{"formula": "tetragonal Ni3Pd4Cu", "sg": "P4mm, No. 99", "xc": "r2SCAN", "remark": "the magnetic order is undecided", "largest atom-resolved magnetic moment [μB]": 0.90, "magnetization [T]": 0.37, "unsigned degree of spin polarisation at EF [%]": 56, "energetic preference for ferromagnetism over the lowest-lying alternative ordering [meV per magnetic atom]": 2}
{"formula": "orthorhombic MnInO(AsO4)", "sg": "Pnnm, No. 58", "xc": "r2SCAN+U+rVV10", "largest atom-resolved magnetic moment [μB]": 4.00, "magnetization [T]": 0.00, "energetic preference for ferromagnetism over the lowest-lying alternative ordering [meV per magnetic atom]": -5}
{"formula": "NaGaCr2O4", "sg": "R3m", "xc": "r2SCAN+U", "remark": "the magnetic order is undecided", "largest atom-resolved magnetic moment [μB]": 2.47, "magnetization [T]": 0.00, "unsigned degree of spin polarisation at EF [%]": 0.00, "energetic preference for ferromagnetism over the lowest-lying alternative ordering [meV per magnetic atom]": -27}
{"formula": "cubic Mn2Fe3Ge", "sg": "P4332, No. 212", "xc": "r2SCAN", "remark": "the magnetic order is undecided", "largest atom-resolved magnetic moment [μB]": 3.81, "magnetization [T]": 2.16, "unsigned degree of spin polarisation at EF [%]": 61, "energetic preference for ferromagnetism over the lowest-lying alternative ordering [meV per magnetic atom]": 0.9}